Calculated properties

## Li2HCl (11-20) surface [R-3m], 5.0 Å slab
HSE06@PBE results
calculated band gap: 4.34 eV

## Pt-Ni compound PtNi2, slab cut parallel to the (001) plane, slab thickness ca. 12 Å, Miller indices {110} in the underlying cubic lattice, Pd substitution at the outermost Ni positions
PBE results
calculated band gap: 0.00 eV

## IrPtO4 [Cmmm], (100) surface, 9.7 Å film
PBE results
calculated band gap: 0.00 eV

## InSbSe3 [C2/m], free-standing 2D crystal, 1-layer
HSE06 results
calculated band gap: 0.00 eV
experimental value: bulk InSbSe3 (α, orthorhombic): band gap 1.1 eV

## MgO [Fm-3m], (001) surface, 8.5 Å film
LDA results
calculated band gap: 3.59 eV
experimental value: bulk MgO (rock-salt, Fm-3m): band gap 8.0 eV (approximate value)

## TiCrC2 (titanium chromium carbide) [R-3m], (10-10) surface plane, 3.4 Å slab
PBEsol results
remark: doubtful
calculated band gap: 0.00 eV

## MgS [P63mc]
PBE results
calculated band gap: 3.37 eV

## zinc-blende CdTe [F-43m], (110) surface, 13.9 Å film
HSE06 results
calculated band gap: 2.07 eV
experimental value: bulk CdTe (F-43m): band gap 1.5 eV (bulk)

## Au, slab cut parallel to the (111) plane, t ≈ 12 Å, outermost Au atoms replaced with Cu
AM05 results
calculated band gap: 0.00 eV

## Al5InAs6 (aluminum indium arsenide) [Cm]
PBE results
calculated band gap: 1.52 eV

## cubic AlAs
r2SCAN results
calculated band gap: 1.85 eV
experimental value: band gap 2.15 eV (zincblende, 300 K, indirect)

## AlIn3PAs3 [Pm]
PBEsol results
calculated band gap: 0.41 eV